ωB97X-D3(BJ) run on gaseous TaF5(thf), name: pentafluoro(tetrahydrofuran)tantalum finished: widest F–Ta–O angle = 180 degrees
ωB97X-D3(BJ) run on gaseous TaOF3⁻, doublet, anion of: trifluorooxotantalum finished: widest F–Ta–O angle = 127 degrees
ωB97X-D3(BJ) run on gaseous TaF3(OH)⁻, singlet, anion of: trifluoro(hydroxo)tantalum finished: widest F–Ta–O angle = 177 degrees